{"compound": "ZnSrC2N4", "space_group": "#11", "system": "point defect Se_N (site 2 of 3), 1 out of 16", "method": "DFT (LDA)", "remark": "doubtful: it includes the strain energy of another functional's geometry", "energy of substitution [eV]": 3.11}
{"compound": "D019 InTi3", "system": "point defect Pb_In, 1 out of 6", "method": "DFT (r2SCAN)", "energy of substitution [eV]": 0.20}
{"compound": "Rh2PdCu9", "space_group": "P4/mmm", "system": "Ni substituting for Cu (site 3 of 4), 1 in 36", "method": "PET-OMat-S (machine-learned potential)", "energy of substitution [eV]": 0.18}
{"compound": "Fe5Si3", "space_group": "P63/mcm", "system": "Ni substituting for Fe (8-fold site), 1 in 20", "method": "DFT (r2SCAN)", "energy of substitution [eV]": -0.27}
{"compound": "gamma-Nb4N3", "system": "point defect Cd_Nb (5-fold site), 1 out of 20", "method": "rMS-RPBEl", "remark": "doubtful: it includes the strain energy of another functional's geometry", "energy of substitution [eV]": 3.37}
{"compound": "Ta5B2Si", "space_group": "#69", "system": "point defect Sn_Si, 1 out of 4", "method": "WC", "remark": "doubtful: it includes the strain energy of another functional's geometry", "energy of substitution [eV]": 2.68}
{"compound": "AlFr2Sb2", "space_group": "#15", "system": "point defect Pb_Al, 1 out of 6", "method": "mBEEF", "remark": "doubtful: it includes the strain energy of another functional's geometry", "energy of substitution [eV]": 0.17}
{"compound": "CuAu-ordered AlCuSe2", "space_group": "#115", "system": "point defect Ni_Cu, 1 out of 8", "method": "r²SCAN+D3(BJ)", "energy of substitution [eV]": 0.49}